PBEsol ΔSCF on r²SCAN+rVV10 geometries run on hydroxyl-terminated α-Al2O3(0001) at a bridging OH coverage of 15.3 nm⁻², C atom (in a molecule with no bond to the surface; bonded to 3 H and N; one of 2 alike) of intact adsorbed 1,3-dimethylimidazol-2-ylidene, coverage 0.73 × 10¹⁴ cm⁻² finished: binding energy Eb of the carbon 1s level with respect to the vacuum level of the surface without adsorbates (calibrated to one measured line) = 290.90 eV
PBEsol ΔSCF on r²SCAN+rVV10 geometries run on bare GaN(10-10) surface, C atom (bonded to 3 H and C; one of 2 alike) of intact adsorbed AlMe2(OiPr), coverage 1.01 × 10¹⁴ cm⁻² (remark: its lab check passed, but had no case like this; at best metastable, as a reacted form is lower) finished: binding energy Eb of the carbon 1s level with respect to the vacuum level of the surface without adsorbates (calibrated to one measured line) = 289.49 eV
r²SCAN ΔSCF on r²SCAN+rVV10 geometries run on a-SiO2 carrying 2.1 trimethylsilyloxy groups and 2.1 OH per square nanometre, surface C atom (bonded to 3 H, and to C of the adsorbate; 1.0 Å below the adsorbate-free surface's top heavy atom) beside reacted tBuCOOH (turned into C6H13O2 (with CH3 from the slab, on Si)), coverage 0.69 × 10¹⁴ cm⁻² (remark: its lab check passed, but had no case like this; one small patch, and a learned potential made the glass; the surface is metastable, as it has a lower form; other products may be lower) finished: binding energy Eb of the carbon 1s level with respect to the vacuum level of the surface without adsorbates (calibrated to one measured line) = 289.26 eV
RPBE ΔSCF on r²SCAN+rVV10 geometries run on bare W(110), C atom (bonded to H and 2 C, and to W of the surface; C-C 1.47 to 1.49 Å, C-surface W 2.11 Å) of intact adsorbed Mo(C6H6)2, coverage 0.88 per nm² (remark: its lab check passed, but had no case like this; partly dissociated, with a bond stretched by over 18%) finished: C 1s binding energy (referenced to the Fermi level, calibrated to one measured line) = 283.98 eV
r²SCAN ΔSCF on r²SCAN+rVV10 geometries run on non-crystalline Si3N4 with 4.3 F and 4.3 NH terminations per nm², C atom (bonded to 3 H and C) of intact adsorbed EtOH, coverage 0.86 × 10¹⁴ cm⁻² (remark: its lab check passed, but had no case like this; one small patch, and a learned potential made the glass; the surface is metastable, as it has a lower form) finished: binding energy Eb of the carbon 1s level with respect to the vacuum level of the surface without adsorbates (calibrated to one measured line) = 290.77 eV
r²SCAN ΔSCF on r²SCAN+rVV10 geometries run on bare MgO(100), C atom (bonded to 3 H and N; one of 4 alike) of intact adsorbed Hf(NEtMe)4, coverage 0.71 per nm² (remark: its lab check passed, but had no case like this) finished: binding energy Eb of the carbon 1s level with respect to the vacuum level of the surface without adsorbates (calibrated to one measured line) = 289.91 eV
PBEsol ΔSCF on r²SCAN+rVV10 geometries run on (-111) face of monoclinic-phase HfO2 hydroxylated to 2.3 terminal and 2.3 bridging OH nm⁻² with 2.3 coadsorbed H2O nm⁻², C atom (bonded to H and 2 C; one of 3 alike) of intact adsorbed pyridine, coverage 0.76 × 10¹⁴ cm⁻² (remark: its lab check passed, but had no case like this) finished: binding energy Eb of the carbon 1s level with respect to the vacuum level of the surface without adsorbates (calibrated to one measured line) = 290.67 eV
RPBE ΔSCF on r²SCAN+rVV10 geometries run on clean Ir(111), C atom (bonded to 3 H and N) of intact adsorbed HNEtMe, coverage 0.98 × 10¹⁴ cm⁻² (remark: its lab check passed, but had no case like this) finished: C 1s binding energy (referenced to the Fermi level, calibrated to one measured line) = 285.39 eV
PBEsol ΔSCF on r²SCAN+rVV10 geometries run on amorphous Ta2O5 surface at a coverage of 4.7 OH per nm², C atom (in C4H10AlO; bonded to 3 H and C; one of 2 alike) of the adsorbed product of the step O-H* + AlMe2(OiPr) → O-AlMe(OiPr)* + CH4, coverage 0.79 × 10¹⁴ cm⁻² (remark: its lab check passed, but had no case like this; one small patch, and a learned potential made the glass; the surface is metastable, as it has a lower form; the product may have lower forms) finished: binding energy Eb of the carbon 1s level with respect to the vacuum level of the surface without adsorbates (calibrated to one measured line) = 289.33 eV
PBEsol ΔSCF on r²SCAN+rVV10 geometries run on bare InP(110) surface, C atom (in C6H18N3Sn; bonded to 3 H and N; C-N 1.48 Å; one of 2 alike) of reacted Sn(NMe2)4 (split into C6H18N3Sn (on In) and C2H6N (on P)), coverage 0.68 × 10¹⁴ cm⁻² (remark: its lab check passed, but had no case like this; other products may be lower) finished: binding energy Eb of the carbon 1s level with respect to the vacuum level of the surface without adsorbates (calibrated to one measured line) = 290.26 eV
PBEsol ΔSCF on r²SCAN+rVV10 geometries run on clean Rh(111), C atom (bonded to 3 H and C; one of 2 alike) of intact adsorbed HNEt2, coverage 1.01 × 10¹⁴ cm⁻² (remark: its lab check passed, but had no case like this) finished: C 1s binding energy (referenced to the Fermi level, calibrated to one measured line) = 284.54 eV
PBEsol ΔSCF on r²SCAN+rVV10 geometries run on clean Pt(111), C atom (in C3H9Si; bonded to 3 H and Si; one of 3 alike) of reacted SiHMe3 (split into C3H9Si (on Pt) and H (on Pt)), coverage 0.94 × 10¹⁴ cm⁻² (remark: its lab check passed, but had no case like this; other products may be lower) finished: C 1s binding energy (referenced to the Fermi level, calibrated to one measured line) = 282.98 eV